| formula | space group | theory | remark | bulk modulus [GPa] |
|---|---|---|---|---|
| rhombohedral ordered CdBe2S2.5Se0.5 | No. 160 | PBE0 | - | 76 |
| BaSrGe | F-43m | r2SCAN meta-GGA | - | 26 |
| ZrGe2C3 | Imm2 | PET-OMat-S (machine-learned potential) | - | 146 |
| cubic Cu4AuRh | No. 216 | PET-MAD-S 1.6 (machine-learned potential) | - | 153 |
| monoclinic ordered Mg0.25Cd0.5Zn0.25Se | No. 8 | DFT (PBEsol) | - | 53 |
| tetragonal ordered Hf0.2Zr0.8 | No. 87 | HSE06 hybrid DFT | - | 92 |
| tetragonal ZnRh2Mo | No. 123 | PET-MAD-S 1.6 (machine-learned potential) | - | 206 |
| tetragonal SrHN | No. 107 | DFT (PBEsol) | - | 62 |
| V2WSi6 | C222 | DFT (PBEsol) | - | 203 |
| tetragonal Sn2PdAg5 | No. 139 | PET-OMAD-S (machine-learned potential) | - | 102 |
| tetragonal Zn5LaP | No. 123 | HSE06 hybrid DFT | - | 55 |
| tetragonal Ni2PtTi | No. 123 | HSE06 hybrid DFT | - | 229 |
| orthorhombic MgZrSc2 | No. 25 | PET-OMat-S (machine-learned potential) | - | 52 |
| BaIn2Se4 | I422 | MACE-MPA-0 (machine-learned potential) | - | 22 |
| tetragonal ordered Mg0.2Zn0.8S | No. 119 | DFT (PBEsol) | - | 74 |
| tetragonal ZnTiHf | No. 129 | HSE06 hybrid DFT | doubtful: it relaxed to a cell whose proportions differ from the given one's by over 8% | 100 |
| tetragonal AlGa4CuTe8 | No. 111 | PET-OMat-S (machine-learned potential) | - | 29 |
| ScCdPd4 | F-43m | HSE06 hybrid DFT | - | 137 |
| monoclinic CaLi2I4 | No. 12 | PET-OMat-S (machine-learned potential) | - | 11 |
| trigonal AlGa5As4Sb2 | No. 156 | PET-OMAD-S (machine-learned potential) | - | 58 |
| trigonal BiCaAsO6 | No. 149 | BEEF-vdW | - | 91 |
| cubic GaAgFr2F6 | No. 225 | HSE03 | - | 41 |
| CaLaTeSe | R3m | DFT (PBEsol) | - | 56 |
| LiAlS2 | P-4m2 | DFT-LDA | - | 55 |
| tetragonal Zn2AuBaSi | No. 107 | PET-OMat-S (machine-learned potential) | - | 58 |
| monoclinic PbMg2GeP2As2 | No. 5 | DFT (PBEsol) | - | 55 |
| rhombohedral ordered GeS0.2Se0.6Te0.2 | No. 160 | PET-OMAD-S (machine-learned potential) | - | 44 |
| rhombohedral ordered AlP0.25As0.5Sb0.25 | No. 160 | DFT (PBEsol) | - | 69 |
| tetragonal AlV2 | No. 139 | DFT (PBEsol) | - | 160 |
| rhombohedral AlGa5InAs7 | No. 160 | DFT (PBEsol) | - | 67 |
| monoclinic InScK2O4 | No. 10 | DFT (PBEsol) | - | 100 |
| monoclinic Cd3ZnMg2Se3Te3 | No. 8 | DFT (PBEsol) | - | 44 |